## CsSbTeO6 (space group P312, trigonal)
r2SCAN+rVV10 results
E_f: -1.5 eV atom⁻¹

## Cd4Zn2STe5 (space group P3m1, trigonal)
AM05 results
E_f: -0.4 eV atom⁻¹